Calculated properties

Sr3TiAl2O9 (space group P-3m1) (ε_biax = +1% in the (0001) plane, all other strains zero) was studied in DFT-PBEsol (remark: without LO-TO splitting), where its ω_max(Γ) equals 729 1/cm.

CsK2Br3 (space group Immm) was studied in DFT-PBEsol (remark: without LO-TO splitting), where its ω_max(Γ) equals 118 1/cm.